DFT results

Compound & System & Functional & Cd–H–Cd valence angle [°] \\
\hline
zinc blende CdTe & H$_{i}$, charge -1, C2v symmetry, atom: the defect's H, with 2 Cd as neighbours & DFT-r2SCAN & 117 \\